compound	space group	functional	mixing enthalpy with respect to I-4 HfSnGe2O8 and I-4 HfSnSi2O8 [meV/atom]
HfSnSiGeO8	I-4	PBEsol	10.91